| formula | case | method | remark | result |
|---|---|---|---|---|
| amorphous Si₂₈B₂₄N₅₄C₈H₁₀ cell representing SiBCN with 8 at.% H | one NH3 molecule, most favorable site in one cell, center to nearest glass atom 1.88 Å before insertion, shortest contact after insertion 1.57 Å for N–B, no thermal motion | r2SCAN+rVV10 | the glass is a bond-switching model; for the intact gas, which may also react with the glass | harmonic wavenumber of the guest with the glass held still (highest mode) 3510 cm-1; harmonic wavenumber of the guest with the glass held still (2nd highest mode) 3220 cm-1; harmonic wavenumber of the guest with the glass held still (3rd highest mode) 3070 cm-1; harmonic wavenumber of the guest with the glass held still (4th highest mode) 1630 cm-1; harmonic wavenumber of the guest with the glass held still (5th highest mode) 1570 cm-1; harmonic wavenumber of the guest with the glass held still (6th highest mode) 1390 cm-1 |
| a-Si:H (10% H, H₁₂Si₁₀₈ cell) | one NH3 molecule, most favorable site in one cell, center to nearest glass atom 1.62 Å before insertion, shortest contact after insertion 1.90 Å for N–Si, no thermal motion | r2SCAN+rVV10 | a learned potential made the glass; bonds of the glass change | harmonic wavenumber of the guest with the glass held still (7th highest mode) 800 cm-1; harmonic wavenumber of the guest with the glass held still (8th highest mode) 780 cm-1; harmonic wavenumber of the guest with the glass held still (9th highest mode) 470 cm-1; harmonic wavenumber of the guest with the glass held still (10th highest mode) 190 cm-1; harmonic wavenumber of the guest with the glass held still (11th highest mode) 180 cm-1; harmonic wavenumber of the guest with the glass held still (12th highest mode) 150 cm-1 |
| amorphous SiCN:H dielectric whose H atomic fraction is 39% (represented by Si₃₆N₂₂C₂₈H₅₄) | one He atom, saddle-point configuration, bottleneck ring of one model cell (13 Si, 10 C, 3 N), center-to-nearest-atom distance 1.98 Å in the undisturbed glass, minimum contact distance 2.04 Å (He···H) | r2SCAN+rVV10 | the glass is a bond-switching model | harmonic wavenumber of the guest with the glass held still (highest mode) 340 cm-1; harmonic wavenumber of the guest with the glass held still (2nd highest mode) 210 cm-1 |
| amorphous GeS₂ network | one H2 molecule, saddle point at a single cell's diffusion bottleneck, whose center is 2.47 Å from the closest atom of the guest-free glass, closest contact d(H–S) = 2.48 Å | r2SCAN+rVV10 | a learned potential made the glass | harmonic wavenumber of the guest with the glass held still (highest mode) 4330 cm-1; harmonic wavenumber of the guest with the glass held still (2nd highest mode) 510 cm-1; harmonic wavenumber of the guest with the glass held still (3rd highest mode) 350 cm-1; harmonic wavenumber of the guest with the glass held still (4th highest mode) 300 cm-1; harmonic wavenumber of the guest with the glass held still (5th highest mode) 210 cm-1 |
| amorphous Al2O3 | one N2 molecule, at one cell's bottleneck, in a ring of 5 Al and 5 O atoms, centred 1.66 Å from the nearest atom of the undisturbed glass, closest contact N to Al 2.02 Å, at the transition state | r2SCAN+rVV10 | a learned potential made the glass; bonds of the glass change; for the intact gas, which may also react with the glass; the gas is partly an ion, which semilocal DFT favours; a lower path may be missing | harmonic wavenumber of the guest with the glass held still (highest mode) 2170 cm-1; harmonic wavenumber of the guest with the glass held still (2nd highest mode) 540 cm-1; harmonic wavenumber of the guest with the glass held still (3rd highest mode) 470 cm-1; harmonic wavenumber of the guest with the glass held still (4th highest mode) 380 cm-1; harmonic wavenumber of the guest with the glass held still (5th highest mode) 370 cm-1 |
| hydrogenated amorphous silicon nitride (a-SiN:H, 20 at.% H, Si₄₄N₆₂H₂₆ supercell) | one H2O molecule, at one cell's bottleneck, in a ring of 9 Si and 9 N atoms, centred 1.7 Å from the nearest atom of the undisturbed glass, closest contact H to H 1.36 Å, at the transition state | r2SCAN+rVV10 | the glass is a bond-switching model; for the intact gas, which may also react with the glass | harmonic wavenumber of the guest with the glass held still (7th highest mode) 360 cm-1; harmonic wavenumber of the guest with the glass held still (8th highest mode) 280 cm-1 |
| amorphous organosilicate dielectric (SiCOH) averaging 0.33 methyl groups per silicon atom (simulated as Si₃₀C₁₀O₅₅H₃₀) | one CH4 molecule, energetically preferred site in one glass model, centered 2.55 Å from the nearest atom of the unperturbed network, closest approach H–H at 2.41 Å, guest at rest | r2SCAN+rVV10 | the glass is a bond-switching model | harmonic wavenumber of the guest with the glass held still (7th highest mode) 1320 cm-1; harmonic wavenumber of the guest with the glass held still (8th highest mode) 1310 cm-1; harmonic wavenumber of the guest with the glass held still (9th highest mode) 1300 cm-1; harmonic wavenumber of the guest with the glass held still (10th highest mode) 190 cm-1; harmonic wavenumber of the guest with the glass held still (11th highest mode) 160 cm-1; harmonic wavenumber of the guest with the glass held still (12th highest mode) 110 cm-1 |
| amorphous HfO2 | one Ar atom, at one cell's lowest site, centred 0.94 Å from the nearest atom of the undisturbed glass, closest contact Ar to O 2.66 Å, at rest | r2SCAN+rVV10 | a learned potential made the glass; bonds of the glass change | harmonic wavenumber of the guest with the glass held still (highest mode) 230 cm-1; harmonic wavenumber of the guest with the glass held still (2nd highest mode) 180 cm-1; harmonic wavenumber of the guest with the glass held still (3rd highest mode) 110 cm-1 |